First-principles data

| formula | space group | system | functional | result |
|---|---|---|---|---|
| CuAsO3 | R-3 | (2-1-19) surface, ending in CuAsO2 (out of Cu2As2O5) over O | DFT-r2SCAN | shift of the outer Cu atoms toward the vacuum, relative to the slab midplane -0.07 Å; shift of the outer As atoms toward the vacuum, relative to the slab midplane -0.16 Å |
| BaAgAsS3(11-1) surface | C2/m | top layer a half layer of S, then As | r²SCAN+rVV10 | shift of the outer S atoms toward the vacuum, relative to the slab midplane -0.16 Å |
| FeCoSn4(100) surface | I422 | top layer 2 Sn, then FeCo | DFT-r2SCAN | shift of the outer Sn atoms toward the vacuum, relative to the slab midplane 0.06 Å |
| CaSeO4 (calcium selenate) | I41/a | (001) surface plane, top layer 2 O, then CaSe | DFT-r2SCAN | shift of the outer O atoms toward the vacuum, relative to the slab midplane 0.03 Å |